lithium osmium niobium oxide Li₂OsNbO₆ in Pnn2; r2SCAN; magnetic moment: 0.0 μB/atom
NaHgIn₄ intermetallic in Pmmm; r2SCAN; magnetic moment: 0.0 μB/atom
sodium nickel oxide Na₂Ni₃O₆ in C2/m; HSE06; magnetic moment: 0.0 μB/atom
RbTiTe2 in R3m; r2SCAN (remark: the magnetic order is undecided); magnetic moment: 0.0 μB/atom
potassium lutetium tetrafluoride in I4₁/a; PBE; magnetic moment: 0.0 μB/atom
thallium aluminum telluride TlAl₃Te₅ in I2₁2₁2₁; r2SCAN+rVV10; magnetic moment: 0.0 μB/atom
lithium nickel manganese oxide Li₃Ni₂MnO₆ in C2/m; r2SCAN; magnetic moment: 0.0 μB/atom
chromium aluminum carbide Cr₃AlC in Pm-3m; r2SCAN; magnetic moment: 1.4 μB/atom
Sr2Ni2GeP in Pnma; r2SCAN+rVV10; magnetic moment: 0.0 μB/atom
V₂TcO₆Cl₂ in P-3m1; r2SCAN+rVV10; magnetic moment: 0.0 μB/atom
cesium lithium hafnium telluride Cs₂Li₂HfTe₄ in C222; r2SCAN+rVV10; magnetic moment: 0.0 μB/atom
Y₃Mn₃Ga₂Al intermetallic in P-62m; r2SCAN (remark: the magnetic order is undecided); magnetic moment: 0.5 μB/atom
potassium iron gold arsenide KFeAuAs₂ in I-4m2; PBE; magnetic moment: 0.0 μB/atom
rubidium iron chloride Rb₃Fe₄Cl₁₂ in R-3; r2SCAN+U; magnetic moment: 0.0 μB/atom
Cs₂SnI₃Br₃ in Fmm2; r2SCAN+rVV10; magnetic moment: 0.0 μB/atom
YScCu₂Zn intermetallic in P4₂/mnm; r2SCAN; magnetic moment: 0.0 μB/atom
Sr₅Gd₂Se₄S₄ in Cmmm; PBE; magnetic moment: 0.0 μB/atom
copper iron fluoride CuFeF₄ in Pc; r2SCAN+U; magnetic moment: 0.0 μB/atom
potassium yttrium hydride K₂Y₂H₇ in R-3m; PBE; magnetic moment: 0.0 μB/atom
BaPr2PdO5 in P4/mbm; PBE (remark: 4f moments left out); magnetic moment: 0.0 μB/atom
rubidium hexafluororuthenate(V) in R-3m; r2SCAN; magnetic moment: 0.0 μB/atom
CdAsO₂F in P1; HSE06+D3; magnetic moment: 0.0 μB/atom
potassium actinium bromide K₃AcBr₆ in P-6m2; r2SCAN0; magnetic moment: 0.0 μB/atom
strontium copper scandium sulfide SrCuScS₃ in Cmcm; vdW-DF3-opt2; magnetic moment: 0.0 μB/atom
lithium copper technetium oxide LiCu₃Tc₂O₆ in P-1; r2SCAN+rVV10; magnetic moment: 0.0 μB/atom
LaYW2C3 in Cm; r2SCAN; magnetic moment: 0.0 μB/atom
platinum thorium oxide PtThO in I4₁/amd; r2SCAN; magnetic moment: 0.0 μB/atom
RbMn₂(PO₄)₂ in P-1; r2SCAN; magnetic moment: 0.0 μB/atom
CaNi(SeO3)2 in P21/c; r2SCAN+U (remark: the magnetic order is undecided); magnetic moment: 0.2 μB/atom
stannous telluride in Pm-3m; HSEsol; magnetic moment: 0.0 μB/atom
caesium tetrafluoroaluminate in P-62m; r2SCAN; magnetic moment: 0.0 μB/atom
LaAgAu intermetallic in Pnma; PBEsol; magnetic moment: 0.0 μB/atom